According to HSE06, CaPt₃Cu₂ (space group P6/mmm) has a lowest Γ-point phonon frequency excluding acoustic modes (imaginary reported as negative) of 50.91 cm-1.
At the r2SCAN+SOC level, SrPdAuSi₂ (space group I-4m2) (+1.2% uniaxial strain along [110]) shows a D(E) averaged from about 0.2 eV below to about 0.2 eV above EF of 0.412 states/eV per atom, a strain energy per atom of 0.693 meV atom⁻¹ and a stress along the uniaxial loading direction (positive for tension) of 0.988 GPa.
According to HSE06, ScFeAu4 (space group P4/mmm) (remark: doubtful: the run may have ended in a false, metastable or unconverged electronic or spin state) has a D(E) averaged from about 0.4 eV below to about 0.4 eV above EF of 0.325 states/eV per atom, a spin polarisation in the vicinity of the Fermi level of -7.64 % and a largest local spin magnetic moment μ_spin of 3.641 μB.
At the PET-OMat-S (machine-learned potential) level, Cu₂Au₂Ag (space group C2/c) (+1.5% biaxial strain in the (001) plane, other dimensions held) shows a strain energy per atom of 5.480 meV atom⁻¹ and an average in-plane normal stress (+ tensile, − compressive) of 3.623 GPa.
At the r2SCAN+D3(BJ)-ATM level, KCa₂TaO₅ (space group Immm) (remark: doubtful) shows a hole eff. mass (directional harmonic avg.) of 2.013 m0.
At the SevenNet-l3i5 (machine-learned potential) level, Ba₂ZnO₂Cl₂ (space group C2/m) shows a lowest Γ-point phonon frequency excluding acoustic modes (imaginary reported as negative) of 58.73 cm-1.
According to optPBE-vdW, ordered NaLi₂P₀.₅Sb₀.₅ (space group Pmm2) has a polycrystalline transverse sound velocity of 2.621 km/s and a θD^el of 314.4 K.
At the HSE06 level, MnPd2Pb (space group Fm-3m) shows a lowest Γ-point phonon frequency excluding acoustic modes (imaginary reported as negative) of 89.38 cm-1.
According to PBEsol, ordered SrS₀.₅Se₀.₅ (space group P4/mmm) has a lowest Γ-point phonon frequency excluding acoustic modes (imaginary reported as negative) of 73.93 cm-1, a Tr(κL)/3 at room temperature of 8.084 W/(m·K), a lattice thermal conductivity perpendicular to the c axis at room temperature of 8.277 W/(m·K), a κL along the c axis at room temperature of 7.697 W/(m·K) and a mean phonon thermal conductivity κph at room temperature, excluding phonon-isotope scattering of 8.248 W/(m·K).
At the HSE06 level, MoW3O12 (space group Pm) (-0.8% biaxial strain in the (001) plane) (remark: doubtful: two programs disagree under PBEsol) shows a calculated Eg of 2.8 eV.
At the PBEsol level, ordered Hf₁.₅Ti₀.₅CN (space group Pmm2) shows a θD^el of 599.5 K.
At the r2SCAN+SOC level, VMo (space group Cmmm) shows a calculated Eg of 0.0 eV.
At the DD-RSH-CAM level, tetraphosphorus triselenide (space group Pnma) (on the lattice of As4Se3) shows a calculated Eg (direct) of 3.244 eV.
According to r2SCAN, TlGaAl₃As₅ (space group Imm2) (remark: doubtful) has a mean high-frequency relative permittivity of 10.88 and a mean long-wavelength refractive index of 3.298.
According to HSE06, TiRuAl₂ (space group F-43m) (at 12 GPa) (remark: without LO-TO splitting) has an ω_max(Γ) of 422 cm-1.
According to MACE-MPA-0 (machine-learned potential), CsLuCdBr₆ (space group P312) has a lowest Γ-point phonon frequency excluding acoustic modes (imaginary reported as negative) of 33.30 cm-1.
According to GLLB-SC, Al2O3 (space group R3m) (-1.2% biaxial strain in the (10-10) plane) has a calculated Eg of 7.5 eV. Experimentally, unstrained Al2O3 (phase not stated) has a band gap of 9.0 eV (approximate).
According to PBEsol, FeNi3B2 (space group Fmm2) (remark: not the ground state; without LO-TO splitting) has an ω_max(Γ) of 517 cm-1.
According to r2SCAN, NaLuPo₂ (space group R-3m) has a CBM effective mass of 0.45 m0.
At the PBEsol level, LiLa₂AuO₂Se₂ (space group P-4m2) shows a ΔHf of -2.2 eV/atom.
According to HSE06+D3(BJ), TiSnPtSe₆ (space group P3m1) has a lowest Γ-point phonon frequency excluding acoustic modes (imaginary reported as negative) of 26.93 cm-1.
According to AM05, BaAg₂Ga (space group R-3m) has a D(E) averaged from about 0.2 eV below to about 0.2 eV above EF of 0.566 states/eV per atom and an average vF of 5.536 10⁵ m/s.
According to HSE06, ZnSiN2 (space group P3m1) (at 3 GPa) has a calculated Eg (direct) of 2.155 eV.
According to r2SCAN, Fr₄BiAsSb₄ (space group Fmm2) has a lattice parameter a of 10.34 angstrom, a lattice parameter b of 11.57 angstrom, a unit cell dimension c of 17.17 angstrom, a mass density of 5.377 g/cm^3 and an average nearest-neighbor distance ⟨dNN⟩ of 3.232 angstrom.
At the PET-MAD-S 1.6 (machine-learned potential) level, K3AuI2 (space group I4/mmm) shows a ΔHf of -1.3 eV/atom.
At the r2SCAN0 level, CuZnHgBS₄ (space group I-4) shows a calculated Eg (direct) of 2.821 eV.
According to WC, Al6P5As (space group P-4m2) has a ΔHf of -0.6 eV/atom.
According to PBEsol, RbLiSe (space group P4/nmm) (on the lattice of KLiSe) has an incompressibility of 35 GPa.
At the rVV10 level, Sc₂SeTe₂ (space group R-3m) shows a G_Hill of 20.85 GPa, a Hill Young's modulus EH of 51.85 GPa, an elastic tensor component C11 of 80.13 GPa, an elastic tensor component C12 of 20.91 GPa and an elastic tensor component C13 of 15.05 GPa.
According to rVV10, ZrP₂O₆F₂ (space group P-3m1) (+3% biaxial strain in the (0001) plane, other dimensions held) has a calculated Eg of 3.7 eV.
According to optB86b-vdW, CaSn2N2 (space group R-3m) has a volume of 18 Å^3/atom.
According to LDA, Cs₂AgAs (space group Cmcm) (remark: doubtful: it includes the strain energy of another functional's geometry) has a ΔHf of -0.4 eV/atom.